| formula | symmetry | case | functional | remark | substitution energy [eV] |
|---|---|---|---|---|---|
| Nb<sub>8</sub>Fe<sub>2</sub>PdSb<sub>4</sub> | C2, monoclinic | Nb-site Mo, 1/16 substitution | PET-OMAD-S (machine-learned potential) | doubtful | 0.5 |
| α-Ga<sub>2</sub>O<sub>3</sub> | R-3c, rhombohedral | Ga-site Au, 1/16 substitution | HSE06 | - | 7.2 |
| Y<sub>4</sub>SiAs<sub>2</sub>Se | I-4m2, tetragonal | As-site P (site 2 of 2), 1/8 substitution | mBEEF | doubtful: it includes the strain energy of another functional's geometry | -0.2 |
| La4Pt3Cu | Pmm2 | Al substituting for Pt (site 3 of 3), 1 in 12 | r²SCAN | - | 2.0 |
| Ba4Rh2Ag | I-42d | Cu substituting for Ag, 1 in 4 | AM05 | doubtful: it includes the strain energy of another functional's geometry | 0.7 |
| Ge<sub>6</sub>Si<sub>5</sub>C | Pm, monoclinic | Ge-site Bi (site 2 of 6), 1/12 substitution | HSE06 | - | 1.7 |
| Nb<sub>4</sub>Cu<sub>3</sub> | Cmmm, orthorhombic | Nb-site Ta (15-fold site), 1/16 substitution | HSE06 | - | -0.1 |
| Mg<sub>2</sub>Hg<sub>2</sub>ZnS<sub>5</sub> | Cm, monoclinic | S-site Te (next to 2 Hg, 1 Mg and 1 Zn), 1/15 substitution | vdW-DF3-opt1 | doubtful: it includes the strain energy of another functional's geometry | 1.0 |
| HfMoN | P3m1 | C substituting for N, 1 in 9 | SCAN+rVV10 | doubtful: it includes the strain energy of another functional's geometry | 1.0 |
| Mo<sub>2</sub>AlC | R3m, rhombohedral | Mo-site Mn (site 2 of 2), 1/14 substitution | PBEsol | - | 0.3 |
| CaMnIn4Se8 | R3m | As substituting for Se (next to 4 In), 1 in 16 | MACE-MPA-0 (machine-learned potential) | - | 1.0 |
| Pd<sub>4</sub>SiP | Fddd, orthorhombic | Si-site Ge, 1/4 substitution | BEEF-vdW | - | 0.5 |